Computed values

Formula; Space group; Case; Functional; Arithmetic mean of the Voigt and Reuss shear moduli [GPa]; Polycrystalline Young's modulus (Hill) [GPa]; C11 [GPa]; C12 [GPa]; C13 [GPa]; experiment
RbI; No. 194; P = 1 GPa; PBE+D3; 3.65; 10.02; 14.65; 12.54; 10.31; "RbI (Fm-3m) at ambient pressure: Young's modulus = 13 GPa (polycrystal, 298 K); RbI (NaCl structure, Fm-3m) at ambient pressure: shear modulus = 5.03 GPa (polycrystal, 298 K, Voigt-Reuss-Hill average of single-crystal constants, from single-crystal elastic constants)"